DFT results

BSb (space group P6$_3$mc, no. 186)
functional: DFT (r2SCAN)
density: 6.10 g/cm3
signed distance to the hull of all other phases (positive above): 310 meV/atom
E$_{coh}$: 4.06 eV per atom

Na2Ti3Te2 (space group I4/mmm)
functional: r2SCAN+rVV10
density: 4.46 g/cm3
signed distance to the hull of all other phases (positive above): 205 meV/atom
E$_{coh}$: 3.67 eV per atom
D(E$_F$): 0.70 per eV per atom

BiLa$_3$MgO$_4$ (space group I4mm, no. 107)
functional: DFT (r2SCAN)
density: 7.06 g/cm3
signed distance to the hull of all other phases (positive above): 68 meV/atom
E$_{coh}$: 5.97 eV per atom

Mg$_5$O$_{12}$Zn$_7$ (space group Pm, no. 6)
functional: r2SCAN+rVV10
density: 4.55 g/cm3
signed distance to the hull of all other phases (positive above): 52 meV/atom
E$_{coh}$: 4.46 eV per atom

Sn2Ta3HS6 (space group P63/mcm)
functional: r2SCAN+rVV10
density: 6.79 g/cm3
signed distance to the hull of all other phases (positive above): 94 meV/atom
E$_{coh}$: 5.29 eV per atom
D(E$_F$): 0.17 per eV per atom

Hf$_2$Ni$_2$Sn (space group P4$_2$/mnm, no. 136)
functional: DFT-PBEsol
density: 12.06 g/cm3
signed distance to the hull of all other phases (positive above): 2 meV/atom
D(E$_F$): 0.47 per eV per atom

Cu$_3$Ge (space group P6$_3$/mmc, no. 194)
functional: DFT (r2SCAN)
density: 8.24 g/cm3
signed distance to the hull of all other phases (positive above): 92 meV/atom
E$_{coh}$: 3.80 eV per atom
D(E$_F$): 0.27 per eV per atom

PbVO3(OH) (space group Pc)
functional: r2SCAN+rVV10
density: 5.47 g/cm3
signed distance to the hull of all other phases (positive above): 29 meV/atom
E$_{coh}$: 5.06 eV per atom

Al$_2$As$_{16}$In$_{12}$LiMgMn (space group Fmm2, no. 42)
functional: r2SCAN+rVV10
density: 5.19 g/cm3
signed distance to the hull of all other phases (positive above): 43 meV/atom
E$_{coh}$: 3.28 eV per atom
D(E$_F$): 0.10 per eV per atom

CsS$_4$V$_{14}$ (space group P4/mmm, no. 123)
functional: DFT (r2SCAN)
density: 5.21 g/cm3
signed distance to the hull of all other phases (positive above): 55 meV/atom
E$_{coh}$: 4.63 eV per atom
D(E$_F$): 0.80 per eV per atom

Pt7Te (space group I4/mmm)
functional: r2SCAN+rVV10
density: 18.05 g/cm3
signed distance to the hull of all other phases (positive above): 34 meV/atom
E$_{coh}$: 5.73 eV per atom
D(E$_F$): 1.27 per eV per atom

LiO$_4$ScTi (space group P4$_1$22, no. 91)
functional: DFT (r2SCAN)
density: 3.54 g/cm3
signed distance to the hull of all other phases (positive above): 46 meV/atom
E$_{coh}$: 6.37 eV per atom

GdIr$_2$Si$_2$ (space group I4/mmm, no. 139)
functional: DFT (r2SCAN)
density: 11.99 g/cm3
signed distance to the hull of all other phases (positive above): -116 meV/atom
E$_{coh}$: 6.67 eV per atom
D(E$_F$): 0.25 per eV per atom

Ni$_4$Si$_2$Zr (space group P4$_2$/mnm, no. 136)
functional: DFT (r2SCAN)
density: 7.27 g/cm3
signed distance to the hull of all other phases (positive above): 45 meV/atom
E$_{coh}$: 5.47 eV per atom
D(E$_F$): 0.70 per eV per atom

AsLiO$_6$Te (space group P321, no. 150)
functional: r2SCAN+rVV10
density: 5.58 g/cm3
signed distance to the hull of all other phases (positive above): 27 meV/atom
E$_{coh}$: 4.11 eV per atom

As$_8$HgSi$_4$Zn$_3$ (space group P222$_1$, no. 17)
functional: DFT (r2SCAN)
density: 5.21 g/cm3
signed distance to the hull of all other phases (positive above): 18 meV/atom
E$_{coh}$: 3.12 eV per atom

Ag2Ta6N5 (space group P-3m1)
functional: DFT (LDA)
density: 14.78 g/cm3
signed distance to the hull of all other phases (positive above): 149 meV/atom
D(E$_F$): 0.28 per eV per atom

Ba$_8$CoFe$_3$S$_{16}$ (space group Pm, no. 6)
functional: r2SCAN+rVV10
density: 4.31 g/cm3
signed distance to the hull of all other phases (positive above): 49 meV/atom
E$_{coh}$: 4.70 eV per atom
D(E$_F$): 0.19 per eV per atom

CsI$_3$Li$_2$ (space group Cmcm, no. 63)
functional: r2SCAN+rVV10
density: 4.11 g/cm3
signed distance to the hull of all other phases (positive above): 1 meV/atom
E$_{coh}$: 2.91 eV per atom

As$_4$KLi$_2$Mn$_4$Rb (space group Pmma, no. 51)
functional: DFT (r2SCAN)
density: 4.14 g/cm3
signed distance to the hull of all other phases (positive above): 6 meV/atom
E$_{coh}$: 3.12 eV per atom

CuLaO$_6$SrTi (space group P2/c, no. 13)
functional: DFT (r2SCAN)
density: 6.13 g/cm3
signed distance to the hull of all other phases (positive above): 15 meV/atom
E$_{coh}$: 5.98 eV per atom
D(E$_F$): 0.02 per eV per atom

La16AgNi7O32 (space group P-1)
functional: r2SCAN+U
density: 6.92 g/cm3

B$_6$Ni$_{20}$Sn$_3$ (space group Fm-3m, no. 225)
functional: DFT (r2SCAN)
density: 8.95 g/cm3
E$_{coh}$: 5.08 eV per atom
D(E$_F$): 0.655 per eV per atom

AuGaHg$_2$Ni$_2$Zn (space group I4mm, no. 107)
functional: DFT (r2SCAN)
density: 12.92 g/cm3
signed distance to the hull of all other phases (positive above): 101 meV/atom
E$_{coh}$: 2.68 eV per atom
D(E$_F$): 0.34 per eV per atom